| crystal | system | functional | remark | result |
|---|---|---|---|---|
| bare Mo(110) | surface Mo atom (bonded to 10 Mo, and to O of the adsorbate; 0.2 Å above the adsorbate-free surface's top heavy atom; one of 3 alike) beside intact adsorbed Hf(OtBu)4, coverage 0.65 per nm² | PBEsol ΔSCF on r2SCAN+rVV10 geometries | its lab check passed, but had no case like this | Mo 3d5/2 core-level binding energy (CLBE, Fermi-level reference, aligned to one measured peak) 227.93 eV; Mo 3d5/2 core-level shift with respect to the substrate line 0.03 eV |
| (0001) face of wurtzite-structure ZnO after hydroxylation, carrying 5.6 OH bridges per nm² | Mo atom (bonded to 6 F, and to O of the surface) of intact adsorbed MoF6, adsorption density 0.92 nm⁻² | HSE06 ΔSCF on r2SCAN+rVV10 geometries | its lab check passed, but had no case like this; the slab has an unscreened polarization field; partly dissociated, with a bond stretched by over 18%; the slab's own field lowers the top's lines by roughly 0.2 eV against the substrate's; its calibration, in a metal, may not carry over; a bond of the surface opens; less sure, as electrons probably drifted into a level that the hole pulls down; functionals disagree widely; less sure for a transition metal in a compound | Mo 3d5/2 BE (vs. E_vac of the adsorbate-free surface, one-point calibration to experiment) 237.95 eV |
| monoclinic HfO₂(010) film with Mo(110) top and bottom electrodes and 5.6 × 10¹⁴ cm⁻² of extra oxygen | Mo atom (bonded to 1 O at 2.03 Å, 8 Mo at 2.51 to 3.23 Å and 1 Y at 3.56 Å; bonded to the added Y; in the electrode's outer plane) at Y on Hf's site (3.0 Å into the monoclinic HfO2(010) from the electrode's outer plane) in a stack | PBEsol ΔSCF on r2SCAN geometries | atoms' shifts narrowly missed their lab check; one small model of the interface; atoms move off their sites | Mo 3d5/2 XPS peak position in binding energy (EF = 0, calibrated to one measured peak) 227.96 eV; ΔEB(Mo 3d) relative to the electrode-interior average without the defect -0.23 eV; initial-state contribution to the Mo 3d core-level shift relative to the mean line position inside the electrode without the defect -0.18 eV; contribution of final-state effects to the molybdenum 3d XPS shift from the mean peak position inside the electrode of the defect-free system -0.05 eV |